Within HSE06, TlSO3Cl (space group R-3m) is found to have a calculated band gap of 5.0 eV.